We ran HSE06 hybrid DFT on a (10-10) film of BaO (about 8 Å thick, with Ca for the outermost Ba) and found that its calculated lowest direct bandgap is 2.952 eV.